PBEsol gives SrGa2PtO6 in R-3 a volume of 14 Å³ per atom.
HSE06 gives LaZnGe in P6₃/mmc an elastic constant C33 of 116.2 GPa, an elastic constant C44 of 58.13 GPa, a Poisson's ratio (Hill average) of 0.192, a longitudinal speed of sound in a polycrystal of 4.821 km/s, a transverse speed of sound in a polycrystal of 2.977 km/s and an elastic Debye temperature of 342.5 K.
r²SCAN predicts that Ca2CoCuN2 in Pmmm has a magnetic moment of 0.0 μB per atom.
PBEsol gives Mn₃N in P6₃22 (biaxial ε∥ = +1.6%, (101̄0) plane) (remark: doubtful) a density of states within about 0.2 eV of the Fermi level of 1.310 states/eV per atom, a spin polarisation near the Fermi level of 8.96 %, a largest spin moment on one atom of 1.457 μB, an energy relative to the unstrained cell of 4.612 meV/atom and a mean in-plane stress, positive in tension of 4.399 GPa.
MACE-MPA-0 (machine-learned potential) predicts that Ir₂ZnAl in Pm3̄m has a volume of 14 Å³ per atom.
r²SCAN predicts that spinel ZnTi₂O₄ has a calculated band gap of 0.0 eV.
HSE06 gives Ga4AlP5 in I-4m2 (at 1.5 GPa) a calculated smallest direct gap of 2.252 eV and a median energy of the optical transitions of 5.474 eV.
HSE06 predicts that Mg₃Hg₂SeTe₄ in R3m (biaxial ε∥ = -2%, (0001) plane) has a calculated smallest direct gap of 1.193 eV, an energy relative to the unstrained cell of 6.381 meV/atom and a mean in-plane stress, positive in tension of -1.575 GPa.
PBEsol gives Ru₂CoAl₃ in P4/mmm a volume of 13 Å³ per atom.
SevenNet-0+D3(BJ) (machine-learned potential) predicts that ε-tellurium tetraiodide (biaxial ε∥ = -2.4%, (001) plane) has an energy relative to the unstrained cell of 2.304 meV/atom and a mean in-plane stress, positive in tension of -0.397 GPa.
r²SCAN gives Ca₂TiSnPN₃ in Pm (biaxial ε∥ = -1.2%, (001) plane) a volume of 15 Å³ per atom.
AFQMC predicts that CBrAs in R3m has a cohesive energy of 2.961 eV/atom.